Simulation summary

LDA run on AlIn₂ (space group C2/m, no. 12) finished: calculated band gap = 0.0 eV
HSE06 run on Fe₃NiZr₈ (space group P422, no. 89) finished: calculated band gap = 0.0 eV